Calculated properties

With PBEsol, we obtain for vacancy-assisted diffusion of substitutional Ge on Cu sites in fcc Cu (path: the lowest for long-range travel) a diffusion energy barrier of 0.82 eV.

With PBEsol, we obtain for vacancy-assisted diffusion of substitutional N on O sites in rutile GeO2 (P4_2/mnm, tetragonal) (path: the lowest for long-range travel, charge +1) (remark: not checked against measurements) a diffusion energy barrier of 2.38 eV.

With r2SCAN, we obtain for a Si interstitial (Si_{i}) in lanthanum silicide (LaSi2) (I4_1/amd, tetragonal) (remark: this method missed its lab check on diffusion in compounds; a lower path may exist) a migration barrier in the basal plane of 0.76 eV, a basal-plane diffusion activation energy Q, E_f + Em, stoichiometric composition at 300 °C of 3.33 eV, a migration energy along the c axis of 0.73 eV and a c-axis diffusion activation energy Q, E_f + Em, stoichiometric composition at 300 °C of 3.30 eV.

With RPBE, we obtain for an adsorbed Al atom on the Al termination of D0_22-ordered Al3V(101) (ideal cut, lowest-energy termination) (remark: the same calculation in r2SCAN missed its lab check on pure metals' adatoms; this ideal face wouldn't be stable in equilibrium) a barrier height for migration along the [010] direction of 0.80 eV and a migration barrier perpendicular to [010] of 1.14 eV.

With r2SCAN, we obtain for migration of the N interstitial in fcc Au (path: the lowest for long-range travel) a diffusion energy barrier of 0.67 eV.

Calculations on diffusion of the Al vacancy along the Σ11 (113)[1-10] symmetric tilt grain boundary in L12 Al3Sc with RPBE (remark: not checked against measurements) yield a migration activation energy Ea,m parallel to [1-10] of 0.65 eV, a migration activation energy Ea,m parallel to [33-2] of 1.03 eV, a minimum migration barrier over directions, relative to the bulk value of -0.26 eV and a migration barrier in the easiest direction minus the bulk's, plus the segregation energy of -0.21 eV.

With r2SCAN, we obtain for migration of the Cu interstitial in Ti (P6_3/mmc, hexagonal) (remark: not checked against measurements; activation energies built on it missed their lab check) a 3D migration barrier of 0.26 eV.

With r2SCAN, we obtain for diffusion of the Ti vacancy in bulk rock-salt TiN (remark: not checked against measurements) an energy barrier for migration of 3.87 eV.

Calculations on Ru migration by the interstitial mechanism in wurtzite AlN (P63mc) (path: the lowest for long-range travel within one plane, charge +2) with r2SCAN (remark: not checked against measurements) yield a diffusion energy barrier of 3.18 eV.

With PBEsol, we obtain for migration of the Fe interstitial in indium gallium zinc oxide (InGaZnO4) (P2/m, monoclinic) (with its cations ordered, path: the lowest for long-range travel along one line, charge +3) (remark: not checked against measurements) a diffusion energy barrier of 0.99 eV and a migration volume ΔVm = ∂Em/∂P of 0.2 Å3.

With PBEsol, we obtain for migration of the H interstitial in hafnium zirconium oxide (HfZrO4) (Pc, monoclinic) (an ordered alloy, path: the lowest for long-range travel along one line, charge -1) (remark: not checked against measurements) a diffusion energy barrier of 0.73 eV.

With PBEsol, we obtain for diffusion of the Si self-interstitial along the coincidence interface of Si-terminated CoSi2(111) with N-terminated WC-type TaN(0001) (matched at 7:12 surface cells, rotated by 10.9°, TaN strained by -2.2% and -2.2%) (remark: the same calculation in r2SCAN missed its lab check; an idealized interface; a path might leave an antisite behind; a lower structure may exist; the clean interface may be only metastable) a migration activation energy Ea,m parallel to [-101] of 2.08 eV and a migration activation energy Ea,m parallel to [1-21] of 2.08 eV.

With r2SCAN, we obtain for migration of the As interstitial in Ge-I (path: the lowest for long-range travel, charge +1) a diffusion energy barrier of 0.21 eV.

With RPBE, we obtain for V_Al on Al-terminated C2/m Al8Mo3(100) (ideal cut, lowest-energy termination, cell with β = 101°) (remark: the same calculation in r2SCAN missed its lab check on pure metals' adatoms) a barrier height for migration along the [0-10] direction of 0.76 eV, a diffusion activation energy Q = E_f + Em along [0-10], stoichiometric crystal at 300 °C of 1.38 eV, a migration barrier perpendicular to [0-10] of 1.71 eV and a diffusion activation energy Q = E_f + Em across [0-10], stoichiometric crystal at 300 °C of 2.33 eV.

Calculations on F migration by the vacancy mechanism in MgO (Fm-3m) (path: the lowest for long-range travel, on O's site, paired with a vacancy of O, charge +1) with r2SCAN (remark: a doubtful electronic state; not checked against measurements) yield a diffusion energy barrier of 4.00 eV.

With PBEsol, we obtain for Fe migration by the interstitial mechanism in beta-Ga2O3 (C2/m) (path: the lowest for long-range travel along one line, charge +3) (remark: not checked against measurements) a diffusion energy barrier of 0.59 eV.